According to r²SCAN, Zn4Te3Se in P-43m has an ion-clamped dielectric constant (r²SCAN) of 7.52.
According to r²SCAN+rVV10, against HSE06's band edges, Ag on Cd's site in CdZn2Se3 in Cc has an E_A − E_V of 0.62 eV and an energy separation between the deepest defect level and the nearest band edge of 0.62 eV.
At the r²SCAN level, NaCdGeAs2 in P-1, No. 2 shows an ion-clamped dielectric constant (r²SCAN) of 10.11.
At the r²SCAN level, D03 Fe3Co in Fm-3m, No. 225 shows a mean E_vac for a set of vacancies of 1.91 eV.
At the G0W0 from r²SCAN level, Ca2SiS4 in Pnma shows a calculated minimum direct band gap (G0W0+SOC) of 5.34 eV and a lowest direct bandgap relative to the fundamental bandgap (one-shot GW with spin-orbit interaction) of 0.00 eV.
At the a calculation of effective masses (r²SCAN on HSE06's structure, without spin-orbit coupling) level, InAlN2 in Pna21 shows an energy separation between the CBM and the opposite-spin conduction band edge of 0.00 eV, an energy of the next band above the CBM at the same k-point, relative to the CBM of 2.63 eV, a smallest energy separation to the next band among states near the valence band maximum of 0.00 eV, a hole effective mass in the lightest direction of 1.42 m_0, a hole effective mass in the heaviest direction of 2.60 m_0 and a depth of the highest opposite-spin valence state below the valence band maximum of 0.00 eV.
According to r²SCAN, neutral v_{Pd} in LaPdGe2 in Cmcm, No. 63 (Pd-rich) has a defect formation enthalpy ΔH_f of 1.81 eV.
At the r²SCAN level, pyrochlore Gd2Mo2O7 (element: O) shows an avg. E_bind per interstitial O atom of 1.91 eV, a volume increase of the O-filled structure relative to the unfilled host of -1.0 % and an energy above competing phases after full O insertion of 82 meV atom⁻¹.
At the r²SCAN level, CsSmZnTe3 in Cmcm (remark: no self-trapped carrier was found) shows a STH binding energy of 0.00 eV.
According to r²SCAN, Mn3Ni in P6_3/mmc, No. 194 has a highest magnetic moment on any atom of 3.70 Bohr magnetons, a spontaneous magnetization of 0.80 T, a magnitude of the spin polarisation P at the Fermi energy of 39 % and an energy of the lowest non-ferromagnetic order relative to the ferromagnetic state of -199 meV per magnetic atom.
According to r²SCAN, the Mg3In2Ge3 (201) surface in Pnma, No. 62 has a vacuum work function of 4.35 eV.
According to an optimally tuned hybrid with spin-orbit coupling, AgZnInS3 in Cm, No. 8 has a calculated band-gap energy of 1.92 eV.
At the r²SCAN level, Sc4AgZn3 in R-3m, No. 166 shows a mean atomic volume of 18.9 A^3/atom.
According to r²SCAN, Y11RuF36 in P1, No. 1 has a magnetization M of 0.00 Bohr magnetons per atom.
According to derived from a search for surface states (r²SCAN), Ga2Si2O7 in C2/c (remark: may differ on a face or cut of like energy) has a semi-local surface gap normalised to the bulk value, E_g,surf/E_g,bulk of 87 %.
At the GGA-PBEsol level, Mg2Al7 in P-31m shows a mean atomic volume of 17.4 A^3/atom.
At the r²SCAN level, ScZrCoSi2 in C2/m, No. 12 shows a mean atomic volume of 15.9 A^3/atom.
At the r²SCAN+rVV10 level, Ba4Sb2O in I4mm shows a density ρ of 5.33 g cm⁻³, an energy above the lowest-energy combination of other phases of -66 meV atom⁻¹ and a cohesive energy of the solid of 4.29 eV/atom.
At the HSE06 with spin-orbit coupling level, Ga3AlP4 in I-42m shows a valley splitting at the valence band maximum (HSE06) of 0.000 meV and an E_g^dir − E_g (HSE06+SOC) of 0.02 eV.
According to r²SCAN, LiRhBi2 in Cmcm, No. 63 (remark: with most of the surface rearranged) has an average surface energy γ_avg of the Wulff particle of 0.421 J/m2, a surface area fraction of the dominant form on the equilibrium crystal shape of 31 %, a flatness of the equilibrium crystal habit of 1.25, a degree of elongation of the equilibrium particle shape of 1.47, a Wulff shape sphericity Ψ of 0.88 and a formation energy of a 5 nm nanoparticle of -0.180 eV/atom.
According to r²SCAN, Cu32C in Pm-3m, No. 221 (no spin) has an E_f of 0.08 eV/atom.
At the r²SCAN level, D019 Co3Pt shows a K_0 of 230 GPa.
At the r²SCANh level, InAl31Ge16S16 in P2 shows a bandgap calculated with spin–orbit coupling (SOC) of 1.91 eV, a density ρ of 3.10 g cm⁻³ and an energy above the lowest-energy combination of other phases of 44 meV atom⁻¹.
At the r²SCAN level, WMn2Ni9 in P4/mmm shows a magnetization M of 0.00 Bohr magnetons per atom.
At the r²SCAN level, Fe5Co4 in I4/mmm shows a highest magnetic moment on any atom of 3.03 Bohr magnetons, a spontaneous magnetization of 2.44 T, a magnitude of the spin polarisation P at the Fermi energy of 40 % and an energy of the lowest non-ferromagnetic order relative to the ferromagnetic state of 208 meV per magnetic atom.
At the HSE level, Ba6Lu2W3O18 in R-3m, No. 166 shows a magnetization M of 0.00 Bohr magnetons per atom.
At the r²SCAN level, the (110) surface of WReB in Fmmm shows a surface energy σ of 3.35 J/m2.
At the r²SCAN level, V2RuGe in Ama2, No. 40 shows a density ρ of 8.62 g cm⁻³, an energy above the lowest-energy combination of other phases of 14 meV atom⁻¹, a cohesive energy of the solid of 5.32 eV/atom and a DOS at E_F of 0.56 per eV per atom.
At the HSE level, Rb2TiTeO6 in R3, No. 146 shows a calculated band-gap energy of 3.91 eV.
At the r²SCAN+rVV10 level, NaInTe2 in I-42d, No. 122 shows an E_f of -0.71 eV/atom.
At the band alignment (HSE06, as a correction to r²SCAN+rVV10) level, the wurtz-stannite Li2CdSnS4 (010) surface shows a minimum band offset relative to InP (HSE06) of 0.53 eV, a HSE06 hole injection barrier from InP at the lowest-energy surface of 1.15 eV and a ΔE_c relative to InP (HSE06, most stable surface) of 0.53 eV.
According to a learned potential, on slabs that it relaxed and DFT didn't, HfMoN2 in Pnma, No. 62 has an area-weighted surface energy of the Wulff shape (MLIP-relaxed slabs, no DFT relaxation) of 2.566 J/m2, a Wulff area fraction of the main facet family from slabs relaxed with a machine-learning potential but not with DFT of 23 %, an equilibrium morphology flatness from MLFF-optimised slabs without DFT re-optimisation of 1.01, a Wulff shape elongation (MLIP-relaxed slabs, no DFT relaxation) of 1.02 and an ECS sphericity from MLFF-relaxed slabs without DFT relaxation of 0.96.